First-principles data

| Compound | Symmetry | System | Theory | Remark | Result |
|---|---|---|---|---|---|
| amorphous HfO2 with 6.7 OH groups/nm² | - | surface O atom (bonded to 2 Hf, and to Hf of the adsorbate; 1.5 Å below the adsorbate-free surface's top heavy atom) beside the adsorbed product of the step O-H* + O-Hf(C5H5)(NMe2)2* → (O)2Hf(C5H5)(NMe2)* + HNMe2 (earlier: HfCp(NMe2)3 binds at O-H and loses NMe2 as HNMe2), adsorption density 0.84 nm⁻² | r2SCAN ΔSCF on r2SCAN+rVV10 geometries | its lab check passed, but had no case like this; one small patch, and a learned potential made the glass; the product may have lower forms | EB(O 1s) (adsorbate-free surface E_vac = 0, calibrated to one experimental line) 534.58 eV; O 1s BE shift from the substrate signal 0.23 eV; initial-state term of ΔEB(O 1s) relative to the substrate line 0.20 eV; final-state (screening) contribution to the O 1s binding energy shift from the substrate line 0.03 eV |
| reaction Cu(P(CH3)3)(acac)* → Cu(acac)* + P(CH3)3* on Al-terminated θ-CuAl2(001) precovered with 15.9 Al per nm² | - | 1.83 nm² cell, acac: acetylacetonate | harmonic transition-state theory on optB88-vdW//rev-vdW-DF2 | the same calculation in rev-vdW-DF2 missed its lab check on clean surfaces' barriers; may be too fast, as any rise to the separated fragments isn't counted | log10 of the fraction of gas-phase collisions with the surface that lead to reaction at 300 °C 0.0 |
| gas-phase ligand exchange Rh(C2H4)2(acac) + SiH3N(CH3)2 → Rh(N(CH3)2)(C2H4)2 + SiH3OC(CH3)(CHC(CH3)(O)) | - | acac: acetylacetonate | transition-state theory with Eckart tunneling on ωB97M-V//ωB97X-D3(BJ) | not checked against measurements; in ωB97M-V at 300 °C it's limited by the products' separation, so only an upper bound | log₁₀ of the rate coefficient in cm³ molecule⁻¹ s⁻¹ at 100 °C in the high-pressure limit -30.9; log₁₀ of the rate coefficient in cm³ molecule⁻¹ s⁻¹ at 200 °C in the high-pressure limit -26.1; log₁₀ of the rate coefficient in cm³ molecule⁻¹ s⁻¹ at 300 °C in the high-pressure limit -23.1; log₁₀ of the rate coefficient in cm³ molecule⁻¹ s⁻¹ at 400 °C in the high-pressure limit -21.5 |
| Pd | No. 225 | I_{i} center, competing low-energy geometry, I–Pd coordination number 7, d(I–nearest ideal Pd site) = 1.79 Å | DFT-r2SCAN | not checked against measurements; run without spin, though r2SCAN would give the crystal moments; the small cell strains the interstitial, raising its energy | energy relative to r2SCAN's most stable site (I next to 10 Pd, host Pd displaced off the lattice sites), without zero-point energy 0.09 eV |
| an O vacancy holding one H in amorphous In-Zn oxide (In:Zn = 1:3) | - | charge 0, with H bonded to Zn at 1.62 Å, In at 1.97 Å, and 2.52 Å from the nearest O | DFT-r2SCAN | a learned potential made the glass | QB(H) -0.45 e |
| the reaction N2H4* → 2 NH2* on Mo(110) precovered with 2.3 (EtCp) per nm² | - | 1.75 nm² cell | rev-vdW-DF2 | this method missed its lab check on clean surfaces' barriers; any barrier to entering the layer is left out | apparent activation barrier, referenced to the gas-phase reactant -0.69 eV |
| zinc-blende Si0.5Ge0.5 | - | Pd_{Si} center, an ordered alloy, charge -1, spin 1/2, about C1 symmetry, nucleus: Ge with 4 Si at 2.40 to 2.41 Å, 6.13 Å from the atom with the most spin | DD-PBE0 on HSE06 geometries | not the lowest state that a search found; the ground state is unsure; sensitive to the k-mesh; rough, as it's sensitive to the k-mesh; the isotropic part lacks core polarization | ⁷³Ge isotropic HF parameter a -12.4 MHz; ⁷³Ge axial hyperfine parameter b (defined by A∥ = a + 2b) -1.64 MHz |
| the gas-phase silylation SiH2I2 + SiH2Cl2 → SiHCl2SiHI2 + H2 | - | - | PW6B95-D3(BJ)//ωB97X-D3(BJ) | not checked against measurements | activation enthalpy ΔH‡ at 298 K for the singlet pathway from isolated reactants 248.6 kJ mol⁻¹ |
| bare InAs (110) substrate | - | F atom (in F5W; bonded to W; F-W 1.90 Å; one of 4 alike) of the adsorbed product of the step WF6 → WF5* + F*, adsorption density 0.64 nm⁻² | HSE06 ΔSCF on r2SCAN+rVV10 geometries | its lab check passed, but had no case like this; the product may have lower forms; less sure, as electrons probably drifted into a level that the hole pulls down | EB(F 1s) (adsorbate-free surface E_vac = 0, calibrated to one experimental line) 689.97 eV |
| an O vacancy near the interface of SiO2 on Si0.75Ge0.25(110) strained to Si | - | 4.3 Å into the amorphous SiO2 from interface 1, at a site bonded to 2 Si | TASK | one site in one model; shallow levels aren't counted | stable charge state q for EF anywhere in the Si0.75Ge0.25 band gap 0.00 e |
| amorphous InGaZnO4 with 6.9 OH/nm² | - | band of the O-H stretch of hydrogen-bonded OH bonded to In and Zn (one mode per cell) at the reacting site before the step O-H* + O-SiH2(NHtBu)* → (O)2SiH2* + tBuNH2 (earlier: SiH2(NHtBu)2 binds at O-H and loses NHtBu as tBuNH2), lateral cell size 1.2 nm² | DFT-PBEsol | not checked against measurements; one small patch, and a learned potential made the glass; rough, from few k-points | absolute IR intensity A per cell (E ∥ surface, both directions summed) 730 km/mol |
| gas-phase reaction Ti(OH)Cl3 + H2O → Ti(OH)2Cl2 + HCl | - | - | transition-state theory with Eckart tunneling on r2SCAN-D4//ωB97X-D3(BJ) | the same calculation in ωB97M-V missed its lab check on rates | log₁₀ of the rate coefficient in cm³ molecule⁻¹ s⁻¹ at 100 °C in the high-pressure limit -17.7; log₁₀ of the rate coefficient in cm³ molecule⁻¹ s⁻¹ at 200 °C in the high-pressure limit -16.9; log₁₀ of the rate coefficient in cm³ molecule⁻¹ s⁻¹ at 300 °C in the high-pressure limit -16.4; log₁₀ of the rate coefficient in cm³ molecule⁻¹ s⁻¹ at 400 °C in the high-pressure limit -15.9 |
| AlCl adsorbed on Al-terminated Ni2Al3(10-11) | - | - | r2SCAN+rVV10//rev-vdW-DF2 | the same calculation in rev-vdW-DF2 missed its lab check | adsorption energy (negative values indicate binding) -2.60 eV; formation energy, ΔE_form, using solid Al, HCl gas and H2 gas as references -1.83 eV |
| interstitial H near the interface of monoclinic ZrO2(001) on amorphous SiO2 | - | 1.5 Å into the amorphous SiO2 from interface 1, bonded to 1 O at charge +1, bonded to 1 Si at charge -1 | DFT-r2SCAN | one site in one model; includes a wider rearrangement of the stack; the H stays a proton, with its electrons on the stack's own atoms; not converged with the cell's size; its depth differs with its charge; the same calculation in HSE06 missed its lab check | effective correlation energy U for defect charge q = 0 -1.81 eV |
| NiSi2 | No. 225 | fluorite lattice, pulled along [110], free to deform laterally and in shear | DFT-r2SCAN | - | tensile modulus at low strain 174 GPa |
| vacant N site near the boundary between Al2O3 and Al0.25Ga0.75N(0001) | - | d = 4.0 Å into Al0.25Ga0.75N, interface 1: Ga-polar Al0.25Ga0.75N(0001)/Al2O3 | HISS | one site in one model; the same calculation in HSE06 missed its lab check | (+3/+1) charge transition level above the VBM of Al0.25Ga0.75N 1.04 eV; (+1/0) charge transition level above the VBM of Al0.25Ga0.75N 3.86 eV; (0/-1) charge transition level above the VBM of Al0.25Ga0.75N 4.12 eV |
| fluorinated (-111) surface of monoclinic HfO2 with 18.3 F atoms per nm² | - | reaction Hf(tfac)* + F* + Htfac(g) → Hf(tfac)2* + HF(g) (tfac = trifluoroacetylacetonate) at a top Hf atom (originally bonded to 6 F; already out on the surface, 6.3 Å from its lattice site), for a reconstructed variant of the surface, lateral cell area 1.31 nm² | RPBE//r2SCAN+rVV10 | not checked against measurements; crowded by its periodic images; the surface has many rebuilt forms, and lower ones may exist; the surface is metastable, as it has a lower form | reaction energy for uptake of the ligand 0.36 eV |
| adsorbate-free β-Si3N4(10-10) | - | Zn atom (in C2H5Zn; bonded to C, and to 2 N of the surface) of reacted ZnEt2 (split into C2H5Zn (on N) and C2H5 (on Si)), adsorption density 0.76 nm⁻² | r2SCAN ΔSCF on r2SCAN+rVV10 geometries | its lab check passed, but had no case like this; its calibration, in a metal, may not carry over; other products may be lower | EB(Zn 2p3/2) (adsorbate-free surface E_vac = 0, calibrated to one experimental line) 1027.14 eV |
| Mo3Al | No. 223 | vacancy-mediated migration of Si, Si on an Mo site next to an Mo vacancy, the lowest-energy complex having Si shifted to Al's site, μ limits set by elemental references or spontaneous vacancies, other phases excluded | PBEsol on r2SCAN geometries | the same calculation in r2SCAN missed its lab check; an upper bound; diffusion in real samples may be far faster | activation energy of diffusion with equilibrium vacancies, Mo-rich 5.01 eV; activation energy of diffusion with equilibrium vacancies, Al-rich 4.69 eV |
| α-Al2O3 | No. 167 | Ga_{Al}–Mg_{Al} center, charge state +2, total spin 3/2, approximate point group C1 | r2SCAN on HSE06 geometries | - | combined contribution of all aluminum atoms to the net spin magnetisation -0.06 electrons; combined contribution of all gallium atoms to the net spin magnetisation 0.00 electrons; combined contribution of all magnesium atoms to the net spin magnetisation 0.00 electrons; combined contribution of all oxygen atoms to the net spin magnetisation 3.06 electrons |
| monolayer InSe on a polar monolayer of α-In2Se3 | - | 1×1 on 1×1 cells, the polar layer strained to fit, the polar layer's dipole away from InSe, which lies on its sixfold side | rev-vdW-DF2 | not checked against measurements; sensitive to the choice of valence shells | interlayer binding energy Eb 17.22 meV Å⁻²; interlayer gap Δz between the interfacial atomic planes 2.910 angstrom |
| substitutional B on a Si site at the C54 TiSi2(001)/N-terminated wurtzite AlN(000-1) coincidence interface | - | solute density one per 0.79 nm², 4:9 coincidence cell, 0.1° rotation, AlN strained by 2.5% and 1.9%, cell setting with a shortest and c longest | RPBE | not checked against measurements; an idealized interface, with no sites tried inside the AlN; a lower, rearranged form isn't counted; the solute relaxes over 1 Å off that site | impurity segregation energy at the most favourable site with respect to a substitutional lattice site in bulk TiSi2 (negative = exothermic) -1.05 eV |
| the product complex of the gas-phase ligand exchange Ti(CH3)CpCl2 + Al(CH3)3 → Ti(CH3)2CpCl + Al(CH3)2Cl | - | singlet | ωB97M-V//ωB97X-D3(BJ) | not checked against measurements | enthalpy minus the summed enthalpies of the isolated reactants, all at 298 K -69.5 kJ mol⁻¹ |
| O vacancy near the interface of a-SiO2 on ML MoS2 | - | 2-coordinated site (all Si) in amorphous SiO2, 4.1 Å away from interface 1 | r2SCAN+rVV10 | one site in one model; includes a wider rearrangement of the stack; the same calculation in HSE06 missed its lab check | effective correlation energy U for defect charge q = +1 -2.61 eV |
| tetragonal Zn₂SnO₄ (zinc orthostannate) | P4₁22 | K replacing Zn, Wyckoff position 4c, coordinated by 4 O at an average distance of 1.99 Å | r2SCAN with HSE06 band edges + a polaron self-interaction correction | the host's gap may be too narrow; this method missed its lab check | (0/-) level relative to the valence band maximum 1.06 eV; (0/-) level's depth below the conduction band minimum 2.21 eV |
| wurtzite GaN | - | Mn_{Ga}–P_{N} center, charge +2, spin 1, about C3v symmetry, nucleus: Ga with 4 N at 1.92 to 2.04 Å, 3.25 Å from the atom with the most spin, mean of 6 alike | DFT-HSE06 | - | e²qQ/h for ⁶⁹Ga 28.6 MHz; asymmetry parameter η 0.17; Voronoi spin population of the atom 0.006 electrons; local s-channel spin population (PAW-sphere projection) 0.003 electrons; l = 1 component of the spin population in the atom's PAW sphere 0.004 electrons; integrated d spin density inside the atomic PAW sphere -0.001 electrons |
| CF3CO* → CCF3* + O* on Rh(100) | - | - | harmonic transition-state theory on r2SCAN+rVV10//rev-vdW-DF2 | the same calculation in rev-vdW-DF2 missed its lab check on barriers | log₁₀ of the forward rate constant kf (s⁻¹) at 200 °C 1.6; log₁₀ of the forward rate constant kf (s⁻¹) at 300 °C 3.6; log₁₀ of the forward rate constant kf (s⁻¹) at 400 °C 5.0; log10 of the backward rate constant in site⁻¹ s⁻¹ at 300 °C and unit coverages -0.3 |
| CuAu-I ordered InGaAs2 | P-4m2 | S on As's site next to a vacancy of As, In and Ga in alternate (001) planes (the real alloy is mostly random), charge 0, atom: As with 2 Ga at 2.43 to 2.47 Å and 2 In at 2.62 to 2.63 Å, 4.1 Å from the defect | HSE06 ΔSCF on r2SCAN geometries | such values missed their lab check; one k-point can split like atoms by about 0.3 eV | As 3d core-level shift relative to the perfect crystal -0.33 eV |
| splitting of chemisorbed Co(CH2CHCH) into a cobalt adatom and adsorbed CH2CHCH on CoSi2(110) with a mixed cobalt/silicon termination | - | - | harmonic transition-state theory on RPBE//rev-vdW-DF2 | the barrier may be far too high, as the top wasn't joined to the reactant; no saddle, as the path falls straight to the products | log₁₀ of the forward rate constant kf (s⁻¹) at 200 °C 10.0; log₁₀ of the forward rate constant kf (s⁻¹) at 300 °C 10.6; log₁₀ of the forward rate constant kf (s⁻¹) at 400 °C 10.9; log10 of the backward rate constant in site⁻¹ s⁻¹ at 300 °C and unit coverages 3.5 |
| W | No. 223 | vacancy-mediated migration of Be, substitutional on the W site, paired with V_W | optB86b-vdW on r2SCAN geometries | not checked against measurements | Em in the (001) plane 2.37 eV; upper-bound activation energy for migration in three dimensions 2.49 eV; energy of the highest solute–vacancy exchange transition state above the lowest-energy solute–vacancy pair 1.54 eV; impurity–vacancy binding energy (positive if attractive) 0.02 eV |
| gaseous AsH(OiPr)2⁻ | - | doublet, anion of: diisopropoxyarsine | ωB97X-D3(BJ) | - | r(As-H) (center to ligand) 1.530 angstrom; distance from the As centre to the nearest ligand O atom 1.999 angstrom; max. central atom-ligand distance d(As-O) 2.014 angstrom; smallest H–As–O valence angle 81 deg; widest H–As–O angle 86 deg; O-As-O bond angle 166 deg |
| A-La2O3 | - | Si_{La}–Sr_{La} center, charge -2, atom: Si with 3 O at 1.71 to 1.82 Å, part of the defect | DFT-r2SCAN | - | net Bader charge on Si in the ground state 1.77 e |